Relaxed structures from a DFT study of these cases:
- a 2-atom Bi cluster on bare TiC(100)
- a single Bi adatom on bare TiC(100)
- a 3-atom Bi cluster on bare TiC(100)
- a 4-atom Bi cluster on bare TiC(100)
- a 5-atom Bi cluster on bare TiC(100)
- a 6-atom Bi cluster on bare TiC(100)

They can include metastable forms and reference structures, such as a clean host or a free molecule. Learned potentials proposed many of the starting structures, and made any amorphous part.

A slab (Bi4C52Ti52), relaxed in RPBE with the first 52 atoms held:
108
Lattice="11.0156 0 0 0 11.0156 0 0 0 25" pbc="T T F"
C 0 0 2
Ti 2.118 0.424 2
C 4.237 0.847 2
Ti 6.355 1.271 2
C 8.474 1.695 2
Ti 10.592 2.118 2
C 1.695 2.542 2
Ti 3.813 2.966 2
C 5.932 3.389 2
Ti 8.05 3.813 2
C 10.168 4.237 2
Ti 1.271 4.66 2
C 3.389 5.084 2
Ti 5.508 5.508 2
C 7.626 5.932 2
Ti 9.745 6.355 2
C 0.847 6.779 2
Ti 2.966 7.202 2
C 5.084 7.626 2
Ti 7.202 8.05 2
C 9.321 8.474 2
Ti 0.424 8.897 2
C 2.542 9.321 2
Ti 4.66 9.745 2
C 6.779 10.168 2
Ti 8.897 10.592 2
Ti 0 0 4.16
C 2.118 0.424 4.16
Ti 4.237 0.847 4.16
C 6.355 1.271 4.16
Ti 8.474 1.695 4.16
C 10.592 2.118 4.16
Ti 1.695 2.542 4.16
C 3.813 2.966 4.16
Ti 5.932 3.389 4.16
C 8.05 3.813 4.16
Ti 10.168 4.237 4.16
C 1.271 4.66 4.16
Ti 3.389 5.084 4.16
C 5.508 5.508 4.16
Ti 7.626 5.932 4.16
C 9.745 6.355 4.16
Ti 0.847 6.779 4.16
C 2.966 7.202 4.16
Ti 5.084 7.626 4.16
C 7.202 8.05 4.16
Ti 9.321 8.474 4.16
C 0.424 8.897 4.16
Ti 2.542 9.321 4.16
C 4.66 9.745 4.16
Ti 6.779 10.168 4.16
C 8.897 10.592 4.16
C 0 -0.001 6.338
Ti 2.118 0.419 6.316
Ti 6.352 1.268 6.335
C 8.474 1.693 6.349
Ti 10.595 2.116 6.314
Ti 3.816 2.962 6.343
Ti 8.05 3.813 6.315
Ti 1.268 4.664 6.343
Ti 5.505 5.51 6.314
C 7.626 5.933 6.349
Ti 9.748 6.358 6.335
Ti 2.966 7.207 6.316
C 5.084 7.627 6.338
Ti 7.201 8.049 6.309
C 9.323 8.475 6.349
Ti 0.426 8.899 6.313
C 2.542 9.321 6.337
Ti 4.658 9.743 6.313
C 6.777 10.167 6.349
Ti 8.899 10.593 6.309
C 4.237 0.848 6.365
C 1.695 2.543 6.375
C 5.929 3.386 6.364
C 10.171 4.241 6.364
C 3.389 5.083 6.375
C 0.847 6.778 6.365
Ti 8.503 1.695 8.44
Ti 7.596 5.931 8.44
Ti 5.087 7.637 8.435
Ti 9.32 8.515 8.442
Ti 2.542 9.321 8.437
Ti 6.78 10.127 8.442
Ti 11.013 11.005 8.435
Ti 4.216 0.794 8.482
C 6.364 1.258 8.536
Ti 1.663 2.492 8.475
Ti 5.966 3.419 8.474
C 8.05 3.813 8.549
Ti 10.134 4.207 8.474
Ti 3.421 5.134 8.475
C 9.736 6.368 8.536
Ti 0.868 6.832 8.482
C 2.104 0.401 8.568
C 10.578 2.097 8.563
C 3.817 2.962 8.583
C 1.267 4.665 8.583
C 5.521 5.53 8.563
C 2.98 7.226 8.568
C 7.194 8.059 8.56
C 0.436 8.92 8.558
C 4.648 9.722 8.558
C 8.906 10.583 8.56
Bi 6.474 1.182 10.829
Bi 9.626 6.444 10.829
Bi 3.915 2.882 10.886
Bi 1.169 4.744 10.886

A slab (Bi4C52Ti52), relaxed in PBEsol with the first 52 atoms held:
108
Lattice="11.0156 0 0 0 11.0156 0 0 0 25" pbc="T T F"
C 0 0 2
Ti 2.118 0.424 2
C 4.237 0.847 2
Ti 6.355 1.271 2
C 8.474 1.695 2
Ti 10.592 2.118 2
C 1.695 2.542 2
Ti 3.813 2.966 2
C 5.932 3.389 2
Ti 8.05 3.813 2
C 10.168 4.237 2
Ti 1.271 4.66 2
C 3.389 5.084 2
Ti 5.508 5.508 2
C 7.626 5.932 2
Ti 9.745 6.355 2
C 0.847 6.779 2
Ti 2.966 7.202 2
C 5.084 7.626 2
Ti 7.202 8.05 2
C 9.321 8.474 2
Ti 0.424 8.897 2
C 2.542 9.321 2
Ti 4.66 9.745 2
C 6.779 10.168 2
Ti 8.897 10.592 2
Ti 0 0 4.16
C 2.118 0.424 4.16
Ti 4.237 0.847 4.16
C 6.355 1.271 4.16
Ti 8.474 1.695 4.16
C 10.592 2.118 4.16
Ti 1.695 2.542 4.16
C 3.813 2.966 4.16
Ti 5.932 3.389 4.16
C 8.05 3.813 4.16
Ti 10.168 4.237 4.16
C 1.271 4.66 4.16
Ti 3.389 5.084 4.16
C 5.508 5.508 4.16
Ti 7.626 5.932 4.16
C 9.745 6.355 4.16
Ti 0.847 6.779 4.16
C 2.966 7.202 4.16
Ti 5.084 7.626 4.16
C 7.202 8.05 4.16
Ti 9.321 8.474 4.16
C 0.424 8.897 4.16
Ti 2.542 9.321 4.16
C 4.66 9.745 4.16
Ti 6.779 10.168 4.16
C 8.897 10.592 4.16
Ti 2.117 0.417 6.268
C 4.236 0.847 6.308
Ti 6.352 1.268 6.285
C 8.474 1.693 6.298
Ti 10.594 2.114 6.267
C 1.694 2.541 6.317
Ti 3.816 2.963 6.291
C 5.93 3.387 6.308
Ti 8.05 3.813 6.268
C 10.17 4.239 6.308
Ti 1.268 4.663 6.291
C 3.39 5.085 6.317
Ti 5.506 5.512 6.267
C 7.625 5.933 6.298
Ti 9.747 6.358 6.285
C 0.848 6.779 6.308
Ti 2.967 7.209 6.268
C 5.085 7.627 6.288
Ti 7.201 8.049 6.265
C 9.322 8.475 6.297
Ti 0.426 8.9 6.267
C 2.542 9.321 6.287
Ti 4.658 9.742 6.267
C 6.777 10.167 6.297
Ti 8.899 10.593 6.265
C -0.001 11.014 6.288
Ti 8.502 1.696 8.349
Ti 7.597 5.931 8.349
Ti 5.087 7.637 8.344
Ti 9.32 8.514 8.35
Ti 2.542 9.321 8.345
Ti 6.78 10.128 8.35
Ti 11.013 11.005 8.344
Ti 4.215 0.795 8.379
C 6.362 1.26 8.413
Ti 1.663 2.492 8.373
Ti 5.965 3.421 8.373
C 8.05 3.813 8.448
Ti 10.135 4.205 8.373
Ti 3.421 5.134 8.373
C 9.738 6.367 8.413
Ti 0.869 6.831 8.379
C 2.104 0.4 8.46
C 10.578 2.097 8.457
C 3.816 2.963 8.452
C 1.268 4.663 8.452
C 5.522 5.529 8.457
C 2.979 7.226 8.46
C 7.194 8.059 8.457
C 0.436 8.92 8.454
C 4.648 9.722 8.454
C 8.905 10.583 8.457
Bi 6.435 1.21 10.653
Bi 3.9 2.895 10.703
Bi 1.184 4.731 10.703
Bi 9.664 6.416 10.653

A slab (Bi4C52Ti52), relaxed in RPBE with the first 52 atoms held:
108
Lattice="11.0156 0 0 0 11.0156 0 0 0 25" pbc="T T F"
C 0 0 2
Ti 2.118 0.424 2
C 4.237 0.847 2
Ti 6.355 1.271 2
C 8.474 1.695 2
Ti 10.592 2.118 2
C 1.695 2.542 2
Ti 3.813 2.966 2
C 5.932 3.389 2
Ti 8.05 3.813 2
C 10.168 4.237 2
Ti 1.271 4.66 2
C 3.389 5.084 2
Ti 5.508 5.508 2
C 7.626 5.932 2
Ti 9.745 6.355 2
C 0.847 6.779 2
Ti 2.966 7.202 2
C 5.084 7.626 2
Ti 7.202 8.05 2
C 9.321 8.474 2
Ti 0.424 8.897 2
C 2.542 9.321 2
Ti 4.66 9.745 2
C 6.779 10.168 2
Ti 8.897 10.592 2
Ti 0 0 4.16
C 2.118 0.424 4.16
Ti 4.237 0.847 4.16
C 6.355 1.271 4.16
Ti 8.474 1.695 4.16
C 10.592 2.118 4.16
Ti 1.695 2.542 4.16
C 3.813 2.966 4.16
Ti 5.932 3.389 4.16
C 8.05 3.813 4.16
Ti 10.168 4.237 4.16
C 1.271 4.66 4.16
Ti 3.389 5.084 4.16
C 5.508 5.508 4.16
Ti 7.626 5.932 4.16
C 9.745 6.355 4.16
Ti 0.847 6.779 4.16
C 2.966 7.202 4.16
Ti 5.084 7.626 4.16
C 7.202 8.05 4.16
Ti 9.321 8.474 4.16
C 0.424 8.897 4.16
Ti 2.542 9.321 4.16
C 4.66 9.745 4.16
Ti 6.779 10.168 4.16
C 8.897 10.592 4.16
C 0.002 0.005 6.337
Ti 2.114 0.428 6.314
Ti 6.355 1.265 6.333
Ti 10.597 2.124 6.312
C 1.691 2.544 6.341
Ti 3.806 2.97 6.314
C 5.929 3.385 6.349
Ti 8.054 3.808 6.312
C 10.168 4.238 6.34
Ti 1.267 4.662 6.315
C 3.385 5.082 6.34
Ti 5.503 5.51 6.312
C 7.625 5.934 6.349
Ti 9.746 6.355 6.316
C 0.846 6.777 6.341
Ti 2.963 7.198 6.318
C 9.323 8.475 6.343
Ti 0.423 8.897 6.304
C 2.546 9.32 6.347
Ti 4.664 9.745 6.337
Ti 8.901 10.594 6.326
C 4.242 0.841 6.368
C 8.468 1.695 6.357
C 5.087 7.632 6.383
Ti 7.212 8.049 6.351
C 6.774 10.167 6.407
Ti 0.007 0.013 8.433
Ti 8.517 1.707 8.447
Ti 1.683 2.554 8.443
Ti 5.918 3.427 8.424
Ti 10.17 4.242 8.444
Ti 3.374 5.081 8.438
Ti 7.619 5.885 8.436
Ti 0.846 6.77 8.441
Ti 9.386 8.496 8.449
Ti 2.496 9.308 8.421
Ti 4.186 0.884 8.464
Ti 5.057 7.58 8.483
C 0.437 8.901 8.548
Ti 6.832 10.164 8.539
C 2.096 0.439 8.567
C 6.37 1.277 8.637
C 10.59 2.124 8.57
C 3.792 2.979 8.565
C 8.053 3.821 8.562
C 1.266 4.66 8.568
C 5.493 5.494 8.552
C 9.762 6.34 8.582
C 2.953 7.188 8.569
C 7.212 8.027 8.632
C 8.927 10.604 8.566
C 4.651 9.734 8.686
Bi 6.051 1.538 10.938
Bi 8.034 7.697 10.854
Bi 4.008 10.059 10.965
Bi 6.665 9.905 12.427

A slab (Bi4C52Ti52), relaxed in PBEsol with the first 52 atoms held:
108
Lattice="11.0156 0 0 0 11.0156 0 0 0 25" pbc="T T F"
C 0 0 2
Ti 2.118 0.424 2
C 4.237 0.847 2
Ti 6.355 1.271 2
C 8.474 1.695 2
Ti 10.592 2.118 2
C 1.695 2.542 2
Ti 3.813 2.966 2
C 5.932 3.389 2
Ti 8.05 3.813 2
C 10.168 4.237 2
Ti 1.271 4.66 2
C 3.389 5.084 2
Ti 5.508 5.508 2
C 7.626 5.932 2
Ti 9.745 6.355 2
C 0.847 6.779 2
Ti 2.966 7.202 2
C 5.084 7.626 2
Ti 7.202 8.05 2
C 9.321 8.474 2
Ti 0.424 8.897 2
C 2.542 9.321 2
Ti 4.66 9.745 2
C 6.779 10.168 2
Ti 8.897 10.592 2
Ti 0 0 4.16
C 2.118 0.424 4.16
Ti 4.237 0.847 4.16
C 6.355 1.271 4.16
Ti 8.474 1.695 4.16
C 10.592 2.118 4.16
Ti 1.695 2.542 4.16
C 3.813 2.966 4.16
Ti 5.932 3.389 4.16
C 8.05 3.813 4.16
Ti 10.168 4.237 4.16
C 1.271 4.66 4.16
Ti 3.389 5.084 4.16
C 5.508 5.508 4.16
Ti 7.626 5.932 4.16
C 9.745 6.355 4.16
Ti 0.847 6.779 4.16
C 2.966 7.202 4.16
Ti 5.084 7.626 4.16
C 7.202 8.05 4.16
Ti 9.321 8.474 4.16
C 0.424 8.897 4.16
Ti 2.542 9.321 4.16
C 4.66 9.745 4.16
Ti 6.779 10.168 4.16
C 8.897 10.592 4.16
C 0.002 0.005 6.286
Ti 2.112 0.428 6.267
C 4.24 0.843 6.306
Ti 6.356 1.265 6.284
C 8.47 1.694 6.303
Ti 10.598 2.124 6.267
C 1.691 2.545 6.29
Ti 3.805 2.972 6.267
C 5.929 3.386 6.295
Ti 8.055 3.807 6.266
C 10.168 4.238 6.29
Ti 1.267 4.662 6.269
C 3.385 5.083 6.289
Ti 5.501 5.51 6.265
C 7.625 5.932 6.295
Ti 9.747 6.353 6.27
C 0.846 6.777 6.29
Ti 2.962 7.198 6.272
C 5.086 7.631 6.323
Ti 7.212 8.048 6.301
C 9.325 8.475 6.288
Ti 0.424 8.897 6.258
C 2.545 9.32 6.293
Ti 4.663 9.744 6.292
C 6.777 10.167 6.344
Ti 8.903 10.595 6.276
Ti 0.006 0.012 8.341
Ti 5.918 3.428 8.331
Ti 3.375 5.082 8.346
Ti 7.618 5.883 8.338
Ti 0.845 6.771 8.349
Ti 9.388 8.497 8.344
Ti 2.494 9.309 8.327
Ti 4.184 0.886 8.356
Ti 8.516 1.705 8.353
Ti 1.683 2.554 8.35
Ti 10.169 4.242 8.351
C 5.492 5.495 8.446
Ti 5.058 7.581 8.383
C 0.435 8.901 8.441
Ti 6.833 10.165 8.432
C 2.095 0.439 8.461
C 6.37 1.276 8.49
C 10.59 2.124 8.461
C 3.792 2.98 8.459
C 8.053 3.821 8.458
C 1.266 4.66 8.46
C 9.761 6.34 8.477
C 2.953 7.188 8.463
C 7.208 8.028 8.496
C 4.655 9.735 8.539
C 8.928 10.603 8.459
Bi 6.045 1.527 10.735
Bi 7.992 7.71 10.663
Bi 4.031 10.053 10.761
Bi 6.672 9.925 12.146

A slab (Bi5C52Ti52), relaxed in r2SCAN+rVV10 with the first 52 atoms held:
109
Lattice="11.0156 0 0 0 11.0156 0 0 0 25" pbc="T T F"
C 0 0 2
Ti 2.118 0.424 2
C 4.237 0.847 2
Ti 6.355 1.271 2
C 8.474 1.695 2
Ti 10.592 2.118 2
C 1.695 2.542 2
Ti 3.813 2.966 2
C 5.932 3.389 2
Ti 8.05 3.813 2
C 10.168 4.237 2
Ti 1.271 4.66 2
C 3.389 5.084 2
Ti 5.508 5.508 2
C 7.626 5.932 2
Ti 9.745 6.355 2
C 0.847 6.779 2
Ti 2.966 7.202 2
C 5.084 7.626 2
Ti 7.202 8.05 2
C 9.321 8.474 2
Ti 0.424 8.897 2
C 2.542 9.321 2
Ti 4.66 9.745 2
C 6.779 10.168 2
Ti 8.897 10.592 2
Ti 0 0 4.16
C 2.118 0.424 4.16
Ti 4.237 0.847 4.16
C 6.355 1.271 4.16
Ti 8.474 1.695 4.16
C 10.592 2.118 4.16
Ti 1.695 2.542 4.16
C 3.813 2.966 4.16
Ti 5.932 3.389 4.16
C 8.05 3.813 4.16
Ti 10.168 4.237 4.16
C 1.271 4.66 4.16
Ti 3.389 5.084 4.16
C 5.508 5.508 4.16
Ti 7.626 5.932 4.16
C 9.745 6.355 4.16
Ti 0.847 6.779 4.16
C 2.966 7.202 4.16
Ti 5.084 7.626 4.16
C 7.202 8.05 4.16
Ti 9.321 8.474 4.16
C 0.424 8.897 4.16
Ti 2.542 9.321 4.16
C 4.66 9.745 4.16
Ti 6.779 10.168 4.16
C 8.897 10.592 4.16
Ti 2.117 0.434 6.302
C 4.237 0.847 6.35
Ti 6.363 1.279 6.31
C 8.472 1.695 6.319
Ti 10.589 2.127 6.278
C 1.691 2.538 6.319
Ti 3.816 2.969 6.282
C 5.932 3.396 6.321
Ti 8.051 3.815 6.285
C 10.163 4.232 6.308
Ti 1.262 4.66 6.276
C 3.387 5.087 6.316
Ti 5.514 5.505 6.281
C 7.628 5.931 6.314
Ti 9.738 6.347 6.282
C 0.846 6.777 6.331
Ti 2.966 7.193 6.308
C 5.087 7.632 6.346
Ti 7.205 8.045 6.285
C 9.326 8.469 6.324
Ti 0.416 8.889 6.292
Ti 4.672 9.748 6.3
C 6.777 10.17 6.34
Ti 8.895 10.592 6.283
C 0.003 11.012 6.335
C 2.545 9.322 6.368
Ti 10.97 0.032 8.386
Ti 4.245 0.912 8.425
Ti 8.509 1.707 8.395
Ti 1.679 2.589 8.38
Ti 5.929 3.438 8.398
Ti 10.155 4.23 8.382
Ti 3.386 5.044 8.377
Ti 7.635 5.92 8.389
Ti 0.811 6.71 8.399
Ti 5.132 7.587 8.404
Ti 9.289 8.455 8.383
Ti 2.541 9.312 8.425
Ti 6.838 10.157 8.416
C 2.112 0.438 8.515
C 6.366 1.284 8.456
C 10.573 2.125 8.493
C 3.802 2.996 8.482
C 8.055 3.829 8.5
C 1.249 4.634 8.476
C 5.514 5.507 8.499
C 9.737 6.334 8.504
C 2.967 7.185 8.496
C 7.22 8.042 8.508
C 0.419 8.89 8.526
C 8.912 10.583 8.485
C 4.671 9.749 8.571
Bi 6.498 1.461 10.71
Bi 2.049 0.578 10.786
Bi 2.882 6.933 10.763
Bi 0.359 8.79 10.79
Bi 4.757 9.859 10.855

A slab (Bi5C52Ti52), relaxed in r2SCAN+rVV10 with the first 52 atoms held:
109
Lattice="11.0156 0 0 0 11.0156 0 0 0 25" pbc="T T F"
C 0 0 2
Ti 2.118 0.424 2
C 4.237 0.847 2
Ti 6.355 1.271 2
C 8.474 1.695 2
Ti 10.592 2.118 2
C 1.695 2.542 2
Ti 3.813 2.966 2
C 5.932 3.389 2
Ti 8.05 3.813 2
C 10.168 4.237 2
Ti 1.271 4.66 2
C 3.389 5.084 2
Ti 5.508 5.508 2
C 7.626 5.932 2
Ti 9.745 6.355 2
C 0.847 6.779 2
Ti 2.966 7.202 2
C 5.084 7.626 2
Ti 7.202 8.05 2
C 9.321 8.474 2
Ti 0.424 8.897 2
C 2.542 9.321 2
Ti 4.66 9.745 2
C 6.779 10.168 2
Ti 8.897 10.592 2
Ti 0 0 4.16
C 2.118 0.424 4.16
Ti 4.237 0.847 4.16
C 6.355 1.271 4.16
Ti 8.474 1.695 4.16
C 10.592 2.118 4.16
Ti 1.695 2.542 4.16
C 3.813 2.966 4.16
Ti 5.932 3.389 4.16
C 8.05 3.813 4.16
Ti 10.168 4.237 4.16
C 1.271 4.66 4.16
Ti 3.389 5.084 4.16
C 5.508 5.508 4.16
Ti 7.626 5.932 4.16
C 9.745 6.355 4.16
Ti 0.847 6.779 4.16
C 2.966 7.202 4.16
Ti 5.084 7.626 4.16
C 7.202 8.05 4.16
Ti 9.321 8.474 4.16
C 0.424 8.897 4.16
Ti 2.542 9.321 4.16
C 4.66 9.745 4.16
Ti 6.779 10.168 4.16
C 8.897 10.592 4.16
C 11.01 0.002 6.306
Ti 2.12 0.424 6.289
C 4.246 0.852 6.315
Ti 6.347 1.272 6.295
C 8.483 1.705 6.326
Ti 10.585 2.126 6.273
C 1.693 2.549 6.31
Ti 3.821 2.969 6.287
C 5.927 3.39 6.332
Ti 8.057 3.811 6.293
C 10.165 4.231 6.331
Ti 1.272 4.658 6.293
C 3.393 5.076 6.33
Ti 5.507 5.504 6.298
C 7.626 5.935 6.334
Ti 9.742 6.36 6.299
C 0.845 6.784 6.331
Ti 2.964 7.206 6.298
C 5.087 7.627 6.342
Ti 7.198 8.051 6.316
C 9.323 8.472 6.344
Ti 0.423 8.888 6.29
C 2.54 9.308 6.321
Ti 4.67 9.739 6.3
C 6.774 10.165 6.334
Ti 8.899 10.59 6.295
Ti 0.002 0.009 8.351
C 2.143 0.401 8.403
Ti 4.233 0.844 8.397
Ti 8.448 1.694 8.4
Ti 1.691 2.542 8.359
Ti 5.965 3.399 8.404
Ti 10.163 4.273 8.409
Ti 3.379 5.1 8.412
Ti 7.628 5.899 8.406
Ti 0.854 6.735 8.4
Ti 5.058 7.575 8.433
Ti 9.325 8.485 8.436
Ti 2.539 9.325 8.403
Ti 6.813 10.219 8.423
C 6.393 1.29 8.486
C 3.801 2.96 8.533
C 8.04 3.823 8.5
C 1.256 4.682 8.477
C 5.503 5.492 8.495
C 9.749 6.334 8.506
C 2.97 7.159 8.495
C 7.209 8.042 8.486
C 0.421 8.906 8.514
C 4.648 9.752 8.497
C 8.883 10.624 8.466
C 10.605 2.118 8.581
Bi 7.195 8.159 10.74
Bi 0.521 9.304 10.742
Bi 0.12 1.741 10.783
Bi 3.478 2.569 10.754
Bi 4.527 9.874 10.756

A slab (Bi5C52Ti52), relaxed in r2SCAN+rVV10 with the first 52 atoms held:
109
Lattice="11.0156 0 0 0 11.0156 0 0 0 25" pbc="T T F"
C 0 0 2
Ti 2.118 0.424 2
C 4.237 0.847 2
Ti 6.355 1.271 2
C 8.474 1.695 2
Ti 10.592 2.118 2
C 1.695 2.542 2
Ti 3.813 2.966 2
C 5.932 3.389 2
Ti 8.05 3.813 2
C 10.168 4.237 2
Ti 1.271 4.66 2
C 3.389 5.084 2
Ti 5.508 5.508 2
C 7.626 5.932 2
Ti 9.745 6.355 2
C 0.847 6.779 2
Ti 2.966 7.202 2
C 5.084 7.626 2
Ti 7.202 8.05 2
C 9.321 8.474 2
Ti 0.424 8.897 2
C 2.542 9.321 2
Ti 4.66 9.745 2
C 6.779 10.168 2
Ti 8.897 10.592 2
Ti 0 0 4.16
C 2.118 0.424 4.16
Ti 4.237 0.847 4.16
C 6.355 1.271 4.16
Ti 8.474 1.695 4.16
C 10.592 2.118 4.16
Ti 1.695 2.542 4.16
C 3.813 2.966 4.16
Ti 5.932 3.389 4.16
C 8.05 3.813 4.16
Ti 10.168 4.237 4.16
C 1.271 4.66 4.16
Ti 3.389 5.084 4.16
C 5.508 5.508 4.16
Ti 7.626 5.932 4.16
C 9.745 6.355 4.16
Ti 0.847 6.779 4.16
C 2.966 7.202 4.16
Ti 5.084 7.626 4.16
C 7.202 8.05 4.16
Ti 9.321 8.474 4.16
C 0.424 8.897 4.16
Ti 2.542 9.321 4.16
C 4.66 9.745 4.16
Ti 6.779 10.168 4.16
C 8.897 10.592 4.16
C 0.004 -0.001 6.325
Ti 2.124 0.423 6.304
C 4.236 0.848 6.327
Ti 6.35 1.27 6.277
C 8.474 1.692 6.317
Ti 10.59 2.115 6.31
Ti 3.819 2.967 6.292
C 5.935 3.392 6.311
Ti 8.046 3.816 6.296
Ti 1.271 4.664 6.303
C 3.391 5.086 6.319
Ti 5.514 5.511 6.276
C 7.631 5.932 6.332
Ti 9.745 6.353 6.297
C 0.846 6.768 6.33
Ti 2.975 7.205 6.284
C 5.084 7.629 6.314
Ti 7.196 8.05 6.287
C 9.317 8.467 6.315
Ti 0.427 8.893 6.28
C 2.545 9.324 6.327
Ti 4.66 9.745 6.29
C 6.777 10.168 6.312
Ti 8.884 10.592 6.274
C 1.691 2.546 6.363
C 10.172 4.237 6.374
Ti 4.283 0.859 8.395
Ti 8.416 1.679 8.371
Ti 1.747 2.549 8.448
Ti 5.935 3.392 8.383
Ti 3.455 5.097 8.367
Ti 7.587 5.935 8.401
Ti 0.886 6.823 8.394
Ti 5.091 7.636 8.389
Ti 9.295 8.509 8.362
Ti 2.556 9.296 8.407
Ti 6.767 10.163 8.386
Ti 10.999 10.95 8.368
C 2.119 0.425 8.502
C 6.348 1.268 8.486
C 3.848 2.983 8.487
C 8.03 3.805 8.504
Ti 10.12 4.221 8.463
C 5.517 5.515 8.491
C 2.987 7.222 8.491
C 7.19 8.056 8.494
C 0.424 8.885 8.478
C 4.672 9.748 8.509
C 8.885 10.571 8.496
C 10.573 2.106 8.556
C 1.284 4.659 8.597
C 9.731 6.354 8.564
Bi 2.021 0.453 10.774
Bi 10.101 1.571 10.775
Bi 1.727 5.118 10.842
Bi 10.028 6.856 10.797
Bi 10.276 4.223 12.268

A slab (Bi5C52Ti52), relaxed in r2SCAN+rVV10 with the first 52 atoms held:
109
Lattice="11.0156 0 0 0 11.0156 0 0 0 25" pbc="T T F"
C 0 0 2
Ti 2.118 0.424 2
C 4.237 0.847 2
Ti 6.355 1.271 2
C 8.474 1.695 2
Ti 10.592 2.118 2
C 1.695 2.542 2
Ti 3.813 2.966 2
C 5.932 3.389 2
Ti 8.05 3.813 2
C 10.168 4.237 2
Ti 1.271 4.66 2
C 3.389 5.084 2
Ti 5.508 5.508 2
C 7.626 5.932 2
Ti 9.745 6.355 2
C 0.847 6.779 2
Ti 2.966 7.202 2
C 5.084 7.626 2
Ti 7.202 8.05 2
C 9.321 8.474 2
Ti 0.424 8.897 2
C 2.542 9.321 2
Ti 4.66 9.745 2
C 6.779 10.168 2
Ti 8.897 10.592 2
Ti 0 0 4.16
C 2.118 0.424 4.16
Ti 4.237 0.847 4.16
C 6.355 1.271 4.16
Ti 8.474 1.695 4.16
C 10.592 2.118 4.16
Ti 1.695 2.542 4.16
C 3.813 2.966 4.16
Ti 5.932 3.389 4.16
C 8.05 3.813 4.16
Ti 10.168 4.237 4.16
C 1.271 4.66 4.16
Ti 3.389 5.084 4.16
C 5.508 5.508 4.16
Ti 7.626 5.932 4.16
C 9.745 6.355 4.16
Ti 0.847 6.779 4.16
C 2.966 7.202 4.16
Ti 5.084 7.626 4.16
C 7.202 8.05 4.16
Ti 9.321 8.474 4.16
C 0.424 8.897 4.16
Ti 2.542 9.321 4.16
C 4.66 9.745 4.16
Ti 6.779 10.168 4.16
C 8.897 10.592 4.16
C 11.013 0.001 6.308
Ti 2.106 0.421 6.275
C 4.241 0.847 6.331
Ti 6.357 1.267 6.284
C 8.47 1.695 6.326
Ti 10.586 2.118 6.274
C 1.69 2.541 6.309
Ti 3.803 2.962 6.3
C 5.926 3.389 6.332
Ti 8.058 3.82 6.288
C 10.17 4.242 6.311
Ti 1.266 4.668 6.294
Ti 5.511 5.513 6.303
C 7.628 5.938 6.318
Ti 9.754 6.362 6.281
C 0.852 6.78 6.333
Ti 2.973 7.199 6.322
C 5.086 7.616 6.349
Ti 7.208 8.05 6.293
C 9.322 8.477 6.313
Ti 0.42 8.896 6.288
C 2.541 9.316 6.32
Ti 4.665 9.737 6.293
C 6.779 10.176 6.335
Ti 8.897 10.592 6.29
C 3.393 5.082 6.37
Ti 4.208 0.795 8.379
Ti 8.521 1.703 8.386
Ti 1.627 2.528 8.358
Ti 5.964 3.395 8.379
Ti 10.171 4.243 8.382
Ti 7.694 5.96 8.378
Ti 0.818 6.789 8.418
Ti 9.334 8.489 8.387
Ti 2.512 9.361 8.371
Ti 6.799 10.144 8.408
Ti 11.003 11.011 8.38
C 2.103 0.404 8.489
C 10.582 2.115 8.481
C 8.092 3.824 8.488
C 1.25 4.656 8.508
Ti 3.342 5.06 8.467
C 9.756 6.369 8.491
C 2.961 7.196 8.526
Ti 5.126 7.657 8.451
C 7.224 8.076 8.493
C 0.409 8.911 8.484
C 4.663 9.744 8.505
C 8.909 10.595 8.503
C 6.355 1.28 8.568
C 3.782 2.951 8.552
C 5.527 5.483 8.598
Bi 6.219 1.66 10.814
Bi 3.153 2.491 10.795
Bi 6.288 5.122 10.796
Bi 3.189 7.646 10.773
Bi 3.656 5.079 12.236
